Computed values

Task: estimate the rev-vdW-DF2 result for AlF₃(ads) → AlF₂(ads) + F(ads) on the Pt(111) surface (remark: this method missed its lab check).
Answer: Ea from the adsorbed reactant 1.22 eV and TS energy vs. gas-phase reactant 0.22 eV